{"formula": "Ru/Cu(100) (single adatom, 1.5% biaxial tensile strain)", "xc": "transition-state theory on RPBE with r2SCAN+rVV10's prefactor", "remark": "not checked against measurements; the prefactor is assumed, and may be tenfold off", "exchange rate per path with a surface atom at 25 °C [s⁻¹]": 35000, "exchange rate per path with a surface atom at 100 °C [s⁻¹]": 1.5e+06, "exchange rate per path with a surface atom at 250 °C [s⁻¹]": 1e+08, "exchange rate per path with a surface atom at 400 °C [s⁻¹]": 1.1e+09}
{"formula": "isolated Cu adatom on Mo(110) with 0.25 ML of Cu substituted into the surface layer", "xc": "transition-state theory on RPBE with r2SCAN+rVV10's prefactor", "remark": "not checked against measurements; the added element's arrangement is assumed; the prefactor is assumed, and may be tenfold off", "exchange rate per path with a surface atom at 25 °C [s⁻¹]": 0.027, "exchange rate per path with a surface atom at 100 °C [s⁻¹]": 18, "exchange rate per path with a surface atom at 250 °C [s⁻¹]": 28000, "exchange rate per path with a surface atom at 400 °C [s⁻¹]": 1.7e+06}
{"formula": "a single Ru adatom on Co(0001) with Pd in a quarter of its top layer", "xc": "transition-state theory on RPBE", "remark": "not checked against measurements; the added element's arrangement is assumed; the prefactor is assumed, and may be tenfold off", "exchange rate per path with a surface atom at 25 °C [s⁻¹]": 5.4e-12, "exchange rate per path with a surface atom at 100 °C [s⁻¹]": 3.6e-07, "exchange rate per path with a surface atom at 250 °C [s⁻¹]": 0.12, "exchange rate per path with a surface atom at 400 °C [s⁻¹]": 130}
{"formula": "single Mo adatom on Ta(110) with 0.25 ML Ru substituted into the top layer", "xc": "transition-state theory on r2SCAN+rVV10", "remark": "not checked against measurements; a lower route may have been missed; a lower site may have been missed; the added element's arrangement is assumed; the prefactor is assumed, and may be tenfold off", "exchange rate per path with a surface atom at 25 °C [s⁻¹]": 6.4e-08, "exchange rate per path with a surface atom at 100 °C [s⁻¹]": 0.00066, "exchange rate per path with a surface atom at 250 °C [s⁻¹]": 25, "exchange rate per path with a surface atom at 400 °C [s⁻¹]": 8500}
{"formula": "single Mo adatom on Ru(0001) with 0.25 ML Bi substituted into the top layer", "xc": "transition-state theory on r2SCAN+rVV10", "remark": "not checked against measurements; the adatom is metastable, as it's lower once it enters or rearranges the surface; the program warned about an electronic state; the slab's magnetism may be an artefact; the clean slab's structure differs between functionals; the added element's arrangement is assumed; the prefactor is assumed, and may be tenfold off", "exchange rate per path with a surface atom at 25 °C [s⁻¹]": 0.024, "exchange rate per path with a surface atom at 100 °C [s⁻¹]": 23, "exchange rate per path with a surface atom at 250 °C [s⁻¹]": 66000, "exchange rate per path with a surface atom at 400 °C [s⁻¹]": 5.8e+06}
{"formula": "single Ir adatom on 2 ML pseudomorphic Cu/Ir(111)", "xc": "transition-state theory on RPBE", "remark": "not checked against measurements; the adatom is metastable, as it's lower once it enters or rearranges the surface; it's partly embedded in the top layer; the added element's arrangement is assumed; the prefactor is assumed, and may be tenfold off", "exchange rate per path with a surface atom at 25 °C [s⁻¹]": 9.7e+10, "exchange rate per path with a surface atom at 100 °C [s⁻¹]": 2.8e+11}